* Sc3Co2Ni [#123]: r2SCAN meta-GGA site moments (Co) 1.22 μB, site moments (Ni) 0.19 μB
* Mn2Co2NiPtGa2 [#115]: r2SCAN meta-GGA site moments (Mn) 3.49 μB, site moments (Ni) 0.58 μB, site moments (Pt) 0.21 μB, site moments (Ga) -0.06 μB
* Mn2FeAlO6 [#1]: r²SCAN+U site moments (Fe) -3.90 μB
* Cs2PaBr5F [#107]: r²SCAN+rVV10 site moments (Pa) 0.76 μB
* NaSrVF6 [#149]: r²SCAN+U site moments (V) 1.55 μB
* K2CrRh2S6 [C2/m]: r2SCAN meta-GGA site moments (Cr) 2.73 μB, site moments (Rh) -0.15 μB
* V6MnGe [#200]: r2SCAN meta-GGA site moments (V) 0.30 μB, site moments (Mn) -2.31 μB
* Gd3RhAl3Ge2 [P-62m]: r2SCAN meta-GGA site moments (Gd) 7.09 μB, site moments (Ge) -0.07 μB
* C28H28N2NiO2S4 [#2]: r²SCAN+rVV10 site moments (N) 0.04 μB, site moments (Ni) 1.46 μB
* MnAu6Ga2 [#15]: r2SCAN meta-GGA site moments (Mn) 4.25 μB
* CaY2Al2 [#127]: r2SCAN meta-GGA site moments (Ca) 0.13 μB, site moments (Y) 0.15 μB
* Fe2CoPt4Cu [P4mm]: r2SCAN meta-GGA site moments (Co) 2.22 μB
* CrHfN2 [#141]: r2SCAN meta-GGA site moments (Cr) 2.61 μB, site moments (Hf) -0.07 μB
* LiAgPuF6 [#163]: r2SCAN meta-GGA site moments (Pu) 3.52 μB
* YCo4Sn4Ge2 [#121]: r2SCAN meta-GGA site moments (Co) 0.39 μB
* Na2AgPdBr6 [P1]: r²SCAN+rVV10 site moments (Pd) 0.59 μB
* CaScAs [#139]: r2SCAN meta-GGA site moments (Sc) 0.45 μB
* InCrCl4 [C2/c]: r²SCAN+U+rVV10 site moments (Cr) 2.71 μB
* TlBaCeBr6 [#163]: r²SCAN+U site moments (Ce) 1.01 μB
* NaAg2SbBr8 [#10]: r²SCAN+rVV10 site moments (Ag) 0.10 μB
* C14H22CoN4O10 [P-1]: r²SCAN+rVV10 site moments (Co) 2.59 μB
* Pd2SnS3 [#164]: r2SCAN meta-GGA site moments (Sn) 0.03 μB, site moments (S) 0.05 μB
* Rb2CoPu3O12 [#2]: r²SCAN+U site moments (Co) 2.84 μB
* Pu2Rh3Ga [#166]: r2SCAN meta-GGA site moments (Pu) 4.80 μB, site moments (Rh) -0.17 μB